Simulation summary

Formula  Symmetry  System  Method  Remark  Result
Σ59 (553)[1-10] symmetric tilt grain boundary in CsCl-type RuAl  -  -  r²SCAN + Landauer transport  this method missed its lab check on pure metals' clean boundaries  area-specific resistance 1.08 fΩ m²; mean probability of electron backscattering at the interface 60.0 %; G/A (Landauer) 0.5542 ×10¹⁵ S/m²
a-SiO₂ with OH coverage of 4.1 nm⁻²  -  Hf atom (bonded to 4 N, and to O of the surface) of intact adsorbed Hf(NEtMe)4, coverage 0.69 × 10¹⁴ cm⁻²  r²SCAN ΔSCF on r²SCAN+rVV10 geometries  its lab check passed, but had no case like this; one small patch, and a learned potential made the glass; the surface is metastable, as it has a lower form; its calibration, in a metal, may not carry over; at best metastable, as a reacted form is lower; less sure for a transition metal in a compound  Hf 4f7/2 BE (vs. E_vac of the adsorbate-free surface, one-point calibration to experiment) 20.81 eV
amorphous In-Ga-Zn oxide (In:Ga:Zn = 1:2:1)  -  O atom (neighbours Zn at 1.96 Å (which has 4 O), In at 2.10 Å (5 O), Ga at 2.14 Å (5 O), In at 2.16 Å (6 O)), defect-free, quenched sample 2, 1 eV broadening, energy scale calibrated to ZnO's measured peak  r²SCAN with half a core hole  such values missed their lab check; a learned potential made the glass  O K-edge absorption onset at a cross section of 0.25 Mb 531.89 eV; normalized first moment of the O K-edge XAS spectrum over 528–548 eV 538.64 eV; O K-edge XAS peak position (1st of 2 peaks) 534.9 eV; energy of the 2nd of 2 peaks in the O K-edge XANES 538.9 eV
V_O defect in the interface region of a-HfO₂ on a-InGaZn₄O₇  -  1.0 Å into the amorphous HfO2 from interface 1, total charge +2, reaction: H in the O vacancy + H on a nearby anion → the vacancy + H2  r²SCAN + transition-state theory with a kT/h prefactor  one path at one site in one model; not checked against measurements  base-10 logarithm of the zero-point-corrected forward rate in s⁻¹ at 125 °C 10.3; base-10 logarithm of the zero-point-corrected forward rate in s⁻¹ at 400 °C 11.6
NiSi  Pnma, #62  free-standing 2.34 nm thick (010) film, 14 ML thick  r2SCAN  this method missed its lab check on elements' work functions  work function 4.86 eV
Al(C2H5)2(dmap) adsorbed on Al/Ni-terminated NiAl(110)  -  dmap: 1-dimethylamino-2-propoxide  detailed balance with unit sticking on optB88-vdW//rev-vdW-DF2  the same calculation in rev-vdW-DF2 missed its lab check on binding energies  lg(k_des/s⁻¹) at T = 200 °C 0.0; lg(k_des/s⁻¹) at T = 300 °C 3.3; lg(k_des/s⁻¹) at T = 400 °C 5.6
pristine TiC(100)  -  reaction MoCl5 → MoCl4* + Cl*, supercell area 1.21 nm², p_gas = 10 Pa  transition-state theory on optB88-vdW//r²SCAN+rVV10  r2SCAN+rVV10 missed its lab check on sticking probabilities  kB T² d ln k/dT for the reaction from the adsorbed state at 250 °C 0.98 eV; log k (base 10, k in s⁻¹) for the surface reaction from the adsorbed state at 250 °C 3.6; log kb (base 10, backward reaction, s⁻¹) at 250 °C 0.6; log10(forward TOF / s⁻¹) at 250 °C, without the back reaction 3.5
monoclinic HfO₂  P2₁/c, #14  carbon-on-hafnium substitution (C_{Hf}), uncharged, C shifted off its lattice site, akin to an interstitial next to a vacancy, mean over directions  PBEsol (partly with r²SCAN force constants) + T-matrix and Boltzmann transport  the same calculation in r2SCAN missed its lab check; the host's anharmonic force constants fit less well than usual  lattice contribution to the thermal conductivity at 300 K with 1 × 10¹⁷ defects per cm³ 13.1 W/(m·K); phonon thermal conductivity at 300 K and a defect density of 1 × 10¹⁸ cm⁻³ 13.1 W/(m·K); lattice thermal conductivity (LTC) with 1 × 10^19 defects/cm^3 at T = 300 K 12.5 W/(m·K); lattice contribution to the thermal conductivity at 300 K with 1 × 10²⁰ defects per cm³ 9.42 W/(m·K); lattice thermal conductivity κL (300 K, 1e21 defects/cm³) 4.38 W/(m·K)